First-principles data

Within PBEsol, Ca₃PbO (Pm3̄m) (with the lattice vectors of Ba₃PbO) is found to have an average nearest-neighbor distance of 2.930 Å and an average nearest-neighbor distance at the 2-coordinate Ca site of 2.705 Å. Mg₅CdO₆ (C2/m) (+1.5% biaxial strain in (001), no Poisson relaxation) was studied in PBE, where its effective mass of electrons equals 0.31 m₀. Within PBE, NaNd₄Fe₁₀As₁₀ (I4/m) is found to have a unit cell dimension a of 8.928 Å and a length of lattice vector c of 10.44 Å. Within PBEsol, Ti₃Se₄ (C2/m) is found to have a net magnetization of 0.0 μ_B/atom. ordered Ti₀.₂₅Zr₀.₇₅O₂ (Pmmm) was studied in MACE-MPA-0 (machine-learned potential), where its cell volume per atom equals 11 A^3/atom. Within PET-OMat-S (machine-learned potential), InGaSeTe (Fmmm) is found to have a cell volume per atom of 29 A^3/atom. InGa₃Al₄N₈ (Cm) (uniaxial strain ε = +0.5% along [001]) was studied in PET-OMAD-S (machine-learned potential), where its cell volume per atom equals 11 A^3/atom. Within r2SCAN, NaSbO3 (Cmcm) is found to have a total energy with respect to the Pnma structure of 12.47 meV/atom. Within LDA, Cr₂AlBi (P2₁) ((001) plane strained biaxially by +1%) is found to have a unit cell dimension a of 4.970 Å, a b of 5.105 Å, a length of lattice vector c of 4.899 Å, a ρ_calc of 9.084 g/cm³, an average nearest-neighbor distance of 2.529 Å and a shortest center-to-vertex distance in the Bi coordination polyhedron of 2.588 Å. Within rev-vdW-DF2, ordered Ge₁.₅Si₁.₅N₄ (P6̄) (remark: doubtful) is found to have a mh* (harmonic average over directions) of 4.746 m₀. Within LDA, a 2D slab of PbSe (lead monoselenide) is found to have a calculated direct band gap of 1.098 eV. Within r2SCAN, SrLaCuO₄ (Fmm2) is found to have a DOS near EF (about ±0.4 eV) of 0.250 states/eV per atom. Within PET-OMAD-S (machine-learned potential), Na₂TeO₃ (sodium tellurate(IV)) (Pma2) (uniaxial ε_[100] = +1.5%, ε⊥ = 0) is found to have an E(ε) − E(0) of 1.011 meV/atom and a longitudinal stress in uniaxial tension (+) or compression (−) of 1.374 GPa. Nb₈Ni₂SnSi (P422) was studied in r2SCAN, where its cell volume per atom equals 17 A^3/atom. ZnSe (zinc monoselenide) (P6₃mc) (with the lattice vectors of ZnS) was studied in PBEsol, where its calculated band-gap energy equals 1.9 eV. Measurements on unstrained ZnSe (zincblende, F-43m) find a band gap of 2.67 eV. Pb₂Pd₃Ge (R3̄m) was studied in PBE, where its cell volume per atom equals 20 A^3/atom. Within PBE+D3(BJ), WSSe (P-3m1) (-1.5% biaxial strain in the (0001) plane) is found to have an E(ε) − E(0) of 7.365 meV/atom and an average in-plane stress (σxx + σyy)/2 (tensile > 0) of -4.229 GPa. ordered Sn₀.₅Si₀.₅O₂ (Cmmm) was studied in r2SCAN, where its mh* (harmonic average over directions) equals 1.399 m₀. Within rigid-ion Morse (force field), ordered Ge₀.₅Si₀.₅O₂ (Cmmm) is found to have a cell volume per atom of 9 A^3/atom. ordered SnS₀.₂Te₀.₈ (I4/mmm) (uniaxial strain ε = +1.5% along [001]) was studied in PBE, where its E(ε) − E(0) equals 2.060 meV/atom and its longitudinal stress in uniaxial tension (+) or compression (−) equals 1.342 GPa. Within PBEsol, HTaO₃ (R3̄) is found to have a ΔHf of -1.9 eV/atom. Within PBEsol, LuAlO3 (Imma) is found to have an effective mass of electrons of 0.61 m₀. Within PBE, Fe₂Pt₃Ni₃ (P4mm) is found to have a net magnetization of 1.2 μ_B/atom. Bi4Ti3O12 (C2/m) was studied in optB88-vdW, where its mh* (harmonic average over directions) equals 1.627 m₀.